TiNbVN₃ (C2/c, no. 15) / DFT-PBEsol / density of states within about 0.4 eV of the Fermi level 0.554 states/eV per atom
Nb₃MoCo₁₂ (P4/mmm, no. 123), +2% (001) biaxial strain, out-of-plane dimension fixed / DFT-PBE / density of states within about 0.4 eV of the Fermi level 1.083 states/eV per atom / mean in-plane stress, positive in tension 9.896 GPa
HfReS₂Te₂ (Imm2, no. 44) / DFT-PBEsol / density of states within about 0.4 eV of the Fermi level 0.475 states/eV per atom
Ta₃Si₃C₄Ge₂ (P3m1, no. 156), at 20 GPa / DFT-PBEsol / density of states within about 0.4 eV of the Fermi level 0.370 states/eV per atom